{"compound": "CuHg2AlTe4", "space_group": "Pmn21, no. 31", "method": "r²SCAN+rVV10", "rms displacement along one axis at 298 K (Cu) [Å]": 0.145, "rms displacement along one axis at 298 K (Hg) [Å]": 0.170, "rms displacement along one axis at 298 K (Al) [Å]": 0.121, "rms displacement along one axis at 298 K (Te) [Å]": 0.124}
{"compound": "ZnGaAlO4", "space_group": "Imma", "method": "r2SCAN meta-GGA", "rms displacement along one axis at 298 K (Zn) [Å]": 0.067, "rms displacement along one axis at 298 K (Ga) [Å]": 0.059, "rms displacement along one axis at 298 K (Al) [Å]": 0.060, "rms displacement along one axis at 298 K (O) [Å]": 0.064}
{"compound": "Ba3TeSe2", "space_group": "P-3m1, no. 164", "method": "r²SCAN+rVV10", "rms displacement along one axis at 298 K (Ba) [Å]": 0.104, "rms displacement along one axis at 298 K (Te) [Å]": 0.107, "rms displacement along one axis at 298 K (Se) [Å]": 0.107}
{"compound": "Mg3P2", "space_group": "P42/nmc", "method": "r2SCAN meta-GGA", "rms displacement along one axis at 298 K (Mg) [Å]": 0.103, "rms displacement along one axis at 298 K (P) [Å]": 0.091}
{"compound": "tantalum dioxide (TaO2)", "space_group": "I41/a, no. 88", "method": "r2SCAN meta-GGA", "rms displacement along one axis at 298 K (Ta) [Å]": 0.056, "rms displacement along one axis at 298 K (O) [Å]": 0.080}
{"compound": "Cs2Zn3O4", "space_group": "Ibam, no. 72", "method": "r2SCAN meta-GGA", "rms displacement along one axis at 298 K (Cs) [Å]": 0.138, "rms displacement along one axis at 298 K (Zn) [Å]": 0.099, "rms displacement along one axis at 298 K (O) [Å]": 0.103}
{"compound": "cesium triiodide (CsI3)", "space_group": "Pnma, no. 62", "method": "r²SCAN+rVV10", "rms displacement along one axis at 298 K (Cs) [Å]": 0.216, "rms displacement along one axis at 298 K (I) [Å]": 0.205}
{"compound": "BiPtScO6", "space_group": "P42nm, no. 102", "method": "r2SCAN meta-GGA", "rms displacement along one axis at 298 K (Bi) [Å]": 0.058, "rms displacement along one axis at 298 K (Pt) [Å]": 0.049, "rms displacement along one axis at 298 K (Sc) [Å]": 0.067, "rms displacement along one axis at 298 K (O) [Å]": 0.085}
{"compound": "CuC2O2N2H10Cl2", "space_group": "P-1, no. 2", "method": "r²SCAN+rVV10", "rms displacement along one axis at 298 K (N) [Å]": 0.137, "rms displacement along one axis at 298 K (H) [Å]": 0.227, "rms displacement along one axis at 298 K (Cu) [Å]": 0.135, "rms displacement along one axis at 298 K (C) [Å]": 0.154, "rms displacement along one axis at 298 K (O) [Å]": 0.148, "rms displacement along one axis at 298 K (Cl) [Å]": 0.141}
{"compound": "Sr2Mn(OH)6", "space_group": "P21/c, no. 14", "method": "r²SCAN+U", "rms displacement along one axis at 298 K (Sr) [Å]": 0.100, "rms displacement along one axis at 298 K (Mn) [Å]": 0.095, "rms displacement along one axis at 298 K (O) [Å]": 0.115, "rms displacement along one axis at 298 K (H) [Å]": 0.169}
{"compound": "BaRuTeO6", "space_group": "P312", "method": "r2SCAN meta-GGA", "rms displacement along one axis at 298 K (Ba) [Å]": 0.096, "rms displacement along one axis at 298 K (Ru) [Å]": 0.071, "rms displacement along one axis at 298 K (Te) [Å]": 0.071, "rms displacement along one axis at 298 K (O) [Å]": 0.096}
{"compound": "NiAs-type barium oxide", "method": "r2SCAN meta-GGA", "rms displacement along one axis at 298 K (Ba) [Å]": 0.090, "rms displacement along one axis at 298 K (O) [Å]": 0.113}
{"compound": "LaGaOS2", "space_group": "Pbcm, no. 57", "method": "r2SCAN meta-GGA", "rms displacement along one axis at 298 K (La) [Å]": 0.087, "rms displacement along one axis at 298 K (Ga) [Å]": 0.080, "rms displacement along one axis at 298 K (O) [Å]": 0.083, "rms displacement along one axis at 298 K (S) [Å]": 0.092}
{"compound": "La6O8Se", "space_group": "R-3, no. 148", "method": "r2SCAN meta-GGA", "rms displacement along one axis at 298 K (La) [Å]": 0.085, "rms displacement along one axis at 298 K (O) [Å]": 0.113, "rms displacement along one axis at 298 K (Se) [Å]": 0.078}
{"compound": "Ba2HfZrN4", "space_group": "P4mm", "method": "r2SCAN meta-GGA", "rms displacement along one axis at 298 K (Ba) [Å]": 0.094, "rms displacement along one axis at 298 K (Hf) [Å]": 0.061, "rms displacement along one axis at 298 K (Zr) [Å]": 0.062, "rms displacement along one axis at 298 K (N) [Å]": 0.093}
{"compound": "SrPdTeO6", "space_group": "P312, no. 149", "method": "r2SCAN meta-GGA", "rms displacement along one axis at 298 K (Sr) [Å]": 0.085, "rms displacement along one axis at 298 K (Pd) [Å]": 0.064, "rms displacement along one axis at 298 K (Te) [Å]": 0.065, "rms displacement along one axis at 298 K (O) [Å]": 0.088}
{"compound": "sodium iron trifluoride (NaFeF3)", "space_group": "Cmcm, no. 63", "method": "r²SCAN+U", "rms displacement along one axis at 298 K (Na) [Å]": 0.129, "rms displacement along one axis at 298 K (Fe) [Å]": 0.091, "rms displacement along one axis at 298 K (F) [Å]": 0.112}
{"compound": "ErScS3", "space_group": "Pnma", "method": "r2SCAN meta-GGA", "rms displacement along one axis at 298 K (Er) [Å]": 0.102, "rms displacement along one axis at 298 K (Sc) [Å]": 0.087, "rms displacement along one axis at 298 K (S) [Å]": 0.097}
{"compound": "FeSn(BO3)2", "space_group": "P-1, no. 2", "method": "r²SCAN+U", "rms displacement along one axis at 298 K (Fe) [Å]": 0.071, "rms displacement along one axis at 298 K (Sn) [Å]": 0.059, "rms displacement along one axis at 298 K (B) [Å]": 0.069, "rms displacement along one axis at 298 K (O) [Å]": 0.076}
{"compound": "Co4Ni", "space_group": "I4/m, no. 87", "method": "r2SCAN meta-GGA", "rms displacement along one axis at 298 K (Co) [Å]": 0.070, "rms displacement along one axis at 298 K (Ni) [Å]": 0.070}
{"compound": "thallium dodecahydro-closo-dodecaborate (Tl2B12H12)", "space_group": "Fm-3, no. 202", "method": "r2SCAN meta-GGA", "rms displacement along one axis at 298 K (Tl) [Å]": 0.199, "rms displacement along one axis at 298 K (B) [Å]": 0.160, "rms displacement along one axis at 298 K (H) [Å]": 0.218}
{"compound": "manganese phosphorus trisulfide (MnPS3)", "space_group": "R-3, no. 148", "method": "r²SCAN+rVV10", "rms displacement along one axis at 298 K (Mn) [Å]": 0.123, "rms displacement along one axis at 298 K (P) [Å]": 0.095, "rms displacement along one axis at 298 K (S) [Å]": 0.108}
{"compound": "SrCuSn2", "space_group": "Cmcm", "method": "r2SCAN meta-GGA", "rms displacement along one axis at 298 K (Sr) [Å]": 0.107, "rms displacement along one axis at 298 K (Cu) [Å]": 0.112, "rms displacement along one axis at 298 K (Sn) [Å]": 0.105}
{"compound": "BaCF", "space_group": "C2/m, no. 12", "method": "r2SCAN meta-GGA", "rms displacement along one axis at 298 K (Ba) [Å]": 0.107, "rms displacement along one axis at 298 K (C) [Å]": 0.138, "rms displacement along one axis at 298 K (F) [Å]": 0.129}